{"formula": "GaN4Y3", "sg": "#6", "xc": "PBEsol", "hole mass (harmonic mean over directions) [m_e]": 0.589}
{"formula": "AlB5N6", "sg": "#38", "case": "P = 4 GPa", "xc": "GFN1-xTB (tight binding)", "remark": "doubtful", "hole mass (harmonic mean over directions) [m_e]": 1.805}
{"formula": "rhombohedral double perovskite Ba2BiO6Ta", "xc": "PBEsol", "remark": "doubtful", "hole mass (harmonic mean over directions) [m_e]": 0.418}
{"formula": "Br3Cl3Cs2PbSn", "sg": "#6", "case": "P = 3 GPa", "xc": "PBE+D3(BJ)", "hole mass (harmonic mean over directions) [m_e]": 0.194}
{"formula": "Li4O10PbSiTi2", "sg": "#115", "xc": "WC", "hole mass (harmonic mean over directions) [m_e]": 1.622}
{"formula": "InS", "case": "free-standing 2D crystal, uniaxial strain εxx = -2.4%, x ∥ shortest lattice vector", "xc": "PBEsol", "remark": "doubtful", "hole mass (harmonic mean over directions) [m_e]": 2.791}
{"formula": "AlB5P6", "sg": "#8", "case": "under uniaxial strain of +1.6% in the [100] direction", "xc": "GFN1-xTB (tight binding)", "hole mass (harmonic mean over directions) [m_e]": 0.222, "energy relative to the unstrained cell [meV/atom]": 2.460, "uniaxial stress, positive in tension [GPa]": 3.644}
{"formula": "O6ScY3", "sg": "#146", "case": "under biaxial strain of -0.5% in the (10-10) plane", "xc": "LDA", "remark": "doubtful", "hole mass (harmonic mean over directions) [m_e]": 2.708}
{"formula": "HfO4Ti", "sg": "#8", "case": "+3% biaxial (010) strain at constant perpendicular cell length", "xc": "PW91", "remark": "doubtful", "hole mass (harmonic mean over directions) [m_e]": 4.849}
{"formula": "Al3La3N2O6", "sg": "#8", "case": "under uniaxial strain of +2.4% in the [001] direction", "xc": "PBEsol", "remark": "doubtful", "hole mass (harmonic mean over directions) [m_e]": 3.871}
{"formula": "BiYO2Te", "sg": "I4mm", "xc": "LDA", "hole mass (harmonic mean over directions) [m_e]": 0.380}
{"formula": "BBr2O3RbZn2", "sg": "#155", "xc": "PBE", "hole mass (harmonic mean over directions) [m_e]": 2.143}
{"formula": "ClCu4N", "sg": "#215", "xc": "PBE", "remark": "doubtful", "hole mass (harmonic mean over directions) [m_e]": 1.235}
{"formula": "GeSi", "sg": "#194", "xc": "PBEsol", "hole mass (harmonic mean over directions) [m_e]": 0.179}
{"formula": "chalcopyrite AgGaTe2", "xc": "r²SCAN", "hole mass (harmonic mean over directions) [m_e]": 0.163, "melting point [K]": 924.2, "expt.": "melting point = 717 °C, or 990 K"}
{"formula": "O6PbSrTi2", "sg": "#25", "xc": "PBE", "remark": "doubtful", "hole mass (harmonic mean over directions) [m_e]": 1.455}
{"formula": "Al2As2GaP", "sg": "#119", "case": "P = 2 GPa", "xc": "r²SCAN", "hole mass (harmonic mean over directions) [m_e]": 0.259}
{"formula": "B2GaN2Sb", "sg": "#8", "xc": "PBE+D4", "hole mass (harmonic mean over directions) [m_e]": 0.299}
{"formula": "Li2NbO6Ta", "sg": "#148", "case": "under uniaxial strain of -1% in the [1-100] direction", "xc": "PW91", "remark": "doubtful", "hole mass (harmonic mean over directions) [m_e]": 1.911}
{"formula": "Ag2KPS4", "sg": "#121", "xc": "GLLB-SC", "hole mass (harmonic mean over directions) [m_e]": 0.608}
{"formula": "B2GaInN4", "sg": "#38", "xc": "PBEsol", "hole mass (harmonic mean over directions) [m_e]": 0.497}
{"formula": "ferroelectric LiNbO3", "xc": "r²SCAN", "hole mass (harmonic mean over directions) [m_e]": 1.922, "shear modulus (Hill average) [GPa]": 67.24, "Young's modulus (Hill average) [GPa]": 169.2, "elastic constant C11 [GPa]": 206.6, "elastic constant C12 [GPa]": 61.66, "elastic constant C13 [GPa]": 68.75, "expt.": "shear modulus = 66.86 GPa (trigonal, single crystal, 298 K, Hill average of single-crystal constants, adiabatic, ultrasonic pulse), Young's modulus = 170 GPa, C11 = 203 GPa (single crystal), C12 = 55.61 GPa (single crystal, constant electric field, ultrasonic), C13 = 74.9 GPa (single crystal, congruent composition)"}
{"formula": "Mo3S8W", "sg": "#25", "xc": "GFN1-xTB (tight binding)", "remark": "doubtful: it relaxed to a cell whose proportions differ from the given one's by over 8%", "hole mass (harmonic mean over directions) [m_e]": 0.942}
{"formula": "GaTe", "case": "free-standing 2D crystal", "xc": "r²SCAN+D3(BJ)", "remark": "doubtful", "hole mass (harmonic mean over directions) [m_e]": 2.103}